r2SCAN run on MgZnO2 (P-4m2), neutral vacancy on the Mg sublattice, 32-site supercell finished: cell spin magnetic moment = 2 μ_B, largest local magnetic moment (spin contribution) = 0.307 μ_B
LDA run on CsCNS (Pnma), Ga on the C site, 1/8 substitution finished: cell spin magnetic moment = 1 μ_B, largest local magnetic moment (spin contribution) = 0.538 μ_B
PBEsol run on Sc2InAlO6 (R3), neutral Sc interstitial, 40-site supercell (remark: doubtful) finished: cell spin magnetic moment = 0.101 μ_B, largest local magnetic moment (spin contribution) = 0.009 μ_B
PBE run on indium monosulfide (InS), I on the S site in a sheet, 1/18 substitution (remark: doubtful) finished: cell spin magnetic moment = 0.500 μ_B, largest local magnetic moment (spin contribution) = 0.056 μ_B
PBEsol run on Zn2SSe (P3m1), neutral vacancy on the Zn sublattice (next to 3 S and 1 Se), 36-site supercell (remark: doubtful) finished: cell spin magnetic moment = 0.438 μ_B, largest local magnetic moment (spin contribution) = 0.027 μ_B
PBE+D3(BJ) run on TiSn2SSe5 (P3m1), neutral vacancy on the Ti sublattice, 36-site supercell (remark: doubtful: the moment doesn't fit the electron count, so bands are partly filled on this k-mesh) finished: cell spin magnetic moment = 0.667 μ_B, largest local magnetic moment (spin contribution) = 0.076 μ_B
r2SCAN run on CdZn2S3 (I-4m2), As on the S site (next to 2 Cd and 2 Zn), 1/15 substitution finished: cell spin magnetic moment = 1 μ_B, largest local magnetic moment (spin contribution) = 0.253 μ_B
PBEsol run on Ge3Si3N8 (R-3m), neutral vacancy on the Si sublattice, 28-site supercell (remark: doubtful) finished: cell spin magnetic moment = 0.001 μ_B, largest local magnetic moment (spin contribution) = 0.000 μ_B
PBE run on Cd3Hg2Te5 (Cm), Bi on the Cd site (site 3 of 3), 1/9 substitution (remark: doubtful) finished: cell spin magnetic moment = 0.287 μ_B, largest local magnetic moment (spin contribution) = 0.040 μ_B
PBEsol run on LaBi2FeO6 (R3), neutral vacancy on the Bi sublattice (3-fold site), 30-site supercell finished: cell spin magnetic moment = 10 μ_B, largest local magnetic moment (spin contribution) = 3.701 μ_B
PBEsol run on NaPt2Se3 (P6_3mc), Sb on the Se site (site 2 of 2), 1/12 substitution (remark: doubtful) finished: cell spin magnetic moment = 0.324 μ_B, largest local magnetic moment (spin contribution) = 0.042 μ_B
RPBE run on HfSiC2 (P3m1), neutral vacancy on the Si sublattice (site 2 of 3), 36-site supercell finished: cell spin magnetic moment = 2 μ_B, largest local magnetic moment (spin contribution) = 0.585 μ_B
PBEsol run on InAlO3 (R32), neutral vacancy on the In sublattice, 40-site supercell finished: cell spin magnetic moment = 3 μ_B, largest local magnetic moment (spin contribution) = 0.280 μ_B
PBEsol run on K2Be2AsP (P-6m2), Ge on the As site, 1/4 substitution (remark: doubtful: the moment doesn't fit the electron count, so bands are partly filled on this k-mesh) finished: cell spin magnetic moment = 0.556 μ_B, largest local magnetic moment (spin contribution) = 0.129 μ_B
rev-vdW-DF2 run on AlB3N4 (Pm), Hg on the Al site, 1/4 substitution finished: cell spin magnetic moment = 0.999 μ_B, largest local magnetic moment (spin contribution) = 0.280 μ_B
PBEsol+U run on MgV2O6 (C2/m), neutral V vacancy, 27-atom cell finished: cell spin magnetic moment = 1 μ_B, largest local magnetic moment (spin contribution) = 0.571 μ_B
PBE run on Sc2GaAlO6 (R3), Pb substituting for Al, 1 in 4 finished: cell spin magnetic moment = 1 μ_B, largest local magnetic moment (spin contribution) = 0.223 μ_B
PBEsol+D3(BJ) run on K2NaCl3 (P-3m1), Se substituting for Cl (next to 6 K), under +1.5% of biaxial strain in the (0001) plane ({111} on the underlying cubic axes), 16.7% Se finished: cell spin magnetic moment = 1 μ_B, largest local magnetic moment (spin contribution) = 0.952 μ_B
PBEsol run on Ge3Si5 (C2/c), neutral vacancy on the Ge sublattice (next to 1 Ge and 3 Si), 32-site supercell (remark: doubtful) finished: cell spin magnetic moment = 0.222 μ_B, largest local magnetic moment (spin contribution) = 0.047 μ_B
LDA run on yttrium oxychloride (YOCl) (P4/nmm), neutral vacancy on the Y sublattice, 24-site supercell finished: cell spin magnetic moment = 3 μ_B, largest local magnetic moment (spin contribution) = 0.397 μ_B
PBE run on marcasite ruthenium diphosphide, Co on the Ru site, 1/8 substitution (remark: doubtful: the moment doesn't fit the electron count, so bands are partly filled on this k-mesh) finished: cell spin magnetic moment = 0.852 μ_B, largest local magnetic moment (spin contribution) = 0.544 μ_B
PBEsol run on CoPdSi (P-62m), Ge on the Si site (next to 6 Co and 3 Pd), 1/9 substitution (remark: doubtful) finished: cell spin magnetic moment = 4.245 μ_B
PBEsol run on Ti2Pt2GeSi (P-4m2), Ta substituting for Ti (site 1 of 2), under -0.75% of biaxial strain in the (001) plane, 25% Ta (remark: doubtful) finished: cell spin magnetic moment = 0.253 μ_B, largest local magnetic moment (spin contribution) = 0.072 μ_B
LDA run on InGa2Al3N6 (P3m1), neutral Al vacancy (site 2 of 3), 36-atom cell (remark: doubtful: the moment doesn't fit the electron count, so bands are partly filled on this k-mesh) finished: cell spin magnetic moment = 2.75 μ_B, largest local magnetic moment (spin contribution) = 0.595 μ_B